{"compound": "In replacing Hf near the interface of an amorphous HfO2 layer on amorphous InGaZn4O7", "system": "2.0 Å into the amorphous HfO2 from interface 2, at a site bonded to 8 O, Fermi level at the VBM of amorphous InGaZn4O7, against tetragonal In and hcp Hf", "method": "r2SCAN", "remark": "one site in one model; not converged with the cell's size; not checked against measurements", "defect formation energy in charge state -1 [eV]": 7.84}
{"compound": "gas-phase protolysis RuCp2 + CH3CH2OH → Ru(CH3CH2O)Cp + CpH", "method": "ωB97X-D3(BJ)", "r(Ru–O) for the bond formed in the first product [Å]": 1.85, "Mayer bond order between the newly bonded Ru and O atoms in the first product": 0.81, "Hirshfeld partial charge on the Ru atom of the first product [e]": 0.34, "distance between the newly bonded H and C atoms in the second product [Å]": 1.11, "H–C Mayer bond order in the second product (new bond)": 0.92}
{"compound": "magnesium oxide", "space_group": "Fm-3m", "system": "pair made of substitutional F on the O site and substitutional Sc on the Mg site, in its lowest form at each charge", "method": "r2SCAN", "remark": "the spin is unsure; not checked against measurements", "relaxation volume ΔV_rel of the 0 charge state [Å³]": 13.0}
{"compound": "wet-etch step in which aqueous OH⁻ breaks the Ge-Si bond of the SiGe cluster model Ge(SiH3)(OH)2-SiH3", "system": "4 further explicit waters, etchant at 1 mol/L, associative path", "method": "ωB97M-V/SMD//B3LYP-D4", "remark": "this method missed its lab check", "G_rel of the reactant complex (RC) at 25 °C, with the infinitely separated reactants set to zero [kJ/mol]": 2.7, "Gibbs free energy difference ΔG at 25 °C of transition state 1 (Ge-O formation accompanied by H transfer) with respect to the sum of the isolated reactants [kJ/mol]": 26.2, "G(first intermediate, adduct) − G(separated reactants) at 25 °C [kJ/mol]": 14.6, "ΔG of TS2 vs. separated reactants (Ge–Si cleavage, 25 °C) [kJ/mol]": 70.6, "ΔG of the second intermediate vs. separated reactants (bond broken, new group bound to the center, 25 °C) [kJ/mol]": 63.5, "ΔG‡ for H transfer via TS3 measured from the separated reactants at 25 °C [kJ/mol]": 70.5}
{"compound": "gas-phase ion-pair formation e⁻ + SiF3(SMe) → SiF3⁻ + SMe⁺ (rearranged) + e⁻", "method": "ωB97M-V//ωB97X-D3(BJ)", "remark": "not checked against measurements", "thermochemical reaction threshold ΔE(0 K) [eV]": 9.37}
{"compound": "O vacancy with added H and F near the interface of Al2O3 on GaN(0001)", "system": "0.8 Å into the amorphous Al2O3 from interface 1, the Ga face, (0001), of GaN against Al2O3", "method": "r2SCAN", "remark": "one site in one model; a lower structure may be missing; not checked against measurements", "E_bind (free H and F atom reference, >0 = bound), q = +2 in both initial and final states [eV]": 8.50, "binding energy (positive if bound) relative to a free H atom and a free F atom (Fermi level at the VBM of GaN) [eV]": 8.50, "binding energy (positive if bound) relative to a free H atom and a free F atom (Fermi level at mid-gap of GaN) [eV]": 8.50}
{"compound": "cubic diamond (carbon)", "system": "pair made of a Mg substitutional and a Sn substitutional, charge +1, spin 1/2, about Cs symmetry, nucleus: C with 4 C at 1.52 to 1.55 Å, 4.76 Å from the atom with the most spin, mean of 2 alike", "method": "HSE06", "¹³C isotropic hyperfine parameter a_iso [MHz]": 6.25, "axial component b of the carbon-13 hyperfine tensor (A∥ = a + 2b) [MHz]": 1.82, "atomic spin population (Voronoi partitioning) [electrons]": 0.012, "site-projected net spin of s character (PAW sphere) [electrons]": 0.001, "atomic p spin population ρp (PAW sphere) [electrons]": 0.009}
{"compound": "In-Ga-Zn oxide (amorphous, 4:1:1 metal atomic ratio)", "system": "O atom (bonded to 1 In, 2 Ga and 1 Zn at 1.86 to 2.15 Å), defect-free, quenched sample 6", "method": "r2SCAN", "remark": "such values missed their lab check; a learned potential made the glass", "¹⁷O quadrupole coupling C_Q (eQV_zz/h) [MHz]": -2.04, "EFG tensor asymmetry": 0.48}
{"compound": "the reaction Si2H6* + Br* → SiH3SiH2* + HBr* on Si-terminated tetragonal MoSi2(112) precovered with 6.5 Br per nm²", "system": "1.24 nm² cell", "method": "harmonic transition-state theory on RPBE//rev-vdW-DF2", "remark": "the surface itself rearranges; the layer rearranges into a higher form than its reference, and a lower one may exist; the layer has a lower arrangement that the search missed; the barrier may be too high, as the path starts above the reactants' lowest state", "log10(k_rev/s⁻¹) at 300 °C, per site at unit coverages": -3.6}
{"compound": "anatase TiO2", "space_group": "I41/amd", "system": "Mg on Ti's site, net spin 2 μB at charge +2 and 1 μB at charge +1", "method": "HISS", "remark": "the same atoms are lower as another defect; from an extrapolated curve; such barriers missed their lab check, and real ones can be far lower", "Marcus-theory energy barrier to electron capture, initial charge +2 [eV]": 0.49}
{"compound": "bare (111)-oriented iridium surface", "system": "ordered monolayer of the carboxylic acid C7H5F9O2 (R-COOH → RCOO* + ½ H2, R = 1H,1H,2H,2H-perfluorohexyl), 2.24 molecules per nm², 1 per cell", "method": "optB88-vdW on rev-vdW-DF2 geometries", "remark": "not checked against measurements; noisy by about 0.05 eV", "work function of the bare surface [eV]": 5.78}
{"compound": "polar orthorhombic HfO2 (space group 29) with cation-site Sr at 6.25% and compensating O vacancies on 3.12% of the O sublattice", "system": "(001) film at 0% biaxial strain, one quasi-random Hf30Sr2O62 cell, uniform polarization reversal with oxygen crossing the cation planes, through Pbcm", "method": "r2SCAN+rVV10", "remark": "not checked against measurements", "polarization reversal barrier [meV per formula unit]": 145.5, "ΔE between final and initial polarization states, E_final − E_initial, with dopants kept on their original sites [meV per formula unit]": 0.0, "Ps = ΔP/2 along the c axis [μC/cm²]": 63.2}